DFT results

Calculations on Ba2V3O9 in P21 with Boltzmann equation in the hybrid HSE06 (remark: without scattering by spins) yield a ratio of maximum to minimum directional lattice thermal conductivity at 300 K from the Boltzmann transport equation with HSE06 of 1.62, a κ$_L$ along the lowest-κ direction at 300 K (HSE06, BTE) of 0.64 W/mK and a directionally averaged HSE06 κ$_L$ at 300 K of 0.85 W/mK. With optB86b-vdW, we obtain for CaIn2 in P63/mmc an E$_{form}$ of -0.49 eV per atom. Calculations on Sr$_4$Cu$_2$O$_7$ in C2/m, no. 12 with r2SCAN+U yield a net magnetization of 0.00 μB/atom. Calculations on SiTeS in P-1 with r2SCAN meta-GGA yield a net magnetization of 0.00 μB/atom. Calculations on Hg2GeSe4 in I-4 with perturbation theory (r2SCAN) yield an electronic relative permittivity ε$_{el}$ provided to AMSET of 9.4. With phonons at Γ and the response to a field (r2SCAN+U), we obtain for CuTaO3 in C2/m a static relative permittivity supplied to AMSET of 12.4 and a ħω_po of 66 meV. Calculations on Sn$_2$Sb$_2$Se$_5$ in P$\bar{3}$m1, no. 164 with r2SCAN+rVV10 yield a splitting between the lowest and next conduction bands at the conduction band minimum of 0.85 eV, a smallest energy separation to the next band among states near the valence band maximum of 0.36 eV, a minimum eigenvalue of the hole effective-mass tensor of 0.18 m0, an effective hole mass m$_h$* along the direction of largest mass of 0.34 m0, a depth of the highest opposite-spin valence state below the valence band maximum of 0.00 eV and a splitting between the top two valence bands at the VBM of 1.48 eV. Calculations on Li$_3$ScMg$_4$ in Im$\bar{3}$m, no. 229 with r2SCAN meta-GGA yield a cell volume per atom of 22.0 Å³ per atom. With r2SCAN meta-GGA, we obtain for Mg$_4$Se$_3$S in Pmm2, no. 25 a clamped-ion permittivity ε$_∞$ computed with the r2SCAN functional of 4.14. Calculations on Mg$_2$Pt$_3$O$_8$ in P6$_3$mc, no. 186 with r2SCAN meta-GGA yield a ρ$_{calc}$ of 8.57 g/cc, an energy above the lowest-energy combination of other phases of 25 meV per atom and an E$_{coh}$ of 4.67 eV per atom. With the Boltzmann equation for a metal (r2SCAN, scaled by Ziman's formula, with PBEsol's spin-orbit correction), we obtain for SrLa$_4$Te$_5$ in I4/m, no. 87 (spin-orbit: if heavy) a phonon-limited resistivity at 77 K from the Ziman formula (r2SCAN, including any spin-orbit correction) of 7.59 μΩ-cm. Calculations on Y$_3$Te$_4$ in Cmmm, no. 65 with r2SCAN meta-GGA yield an incompressibility of 46 GPa.